Computed values

| Compound | Space group | System | Functional | Ionisation energy [eV] |
|---|---|---|---|---|
| Gd2S3-type Sc2O3 | Pnma | (100) surface, 8.4 Å film | GGA-PBEsol | 6.51 |